DFT results

1. MgAuSn [F-43m, no. 216], using the MgCuSn cell parameters: PET-OMat-S (machine-learned potential) compression modulus 116 GPa
2. AgAuSn [I4/mmm, no. 139]: DFT (PBEsol) compression modulus 99 GPa